DFT results

Within the study of adsorption in HSE06+D4 (starting from PBEsol's structures), the (011) facet of LaTbNi2Si4 (space group Amm2, #38) is found to have an energy change on nitrogen adsorption using the HSE06 hybrid functional with Grimme's D4 dispersion of -1.43 eV.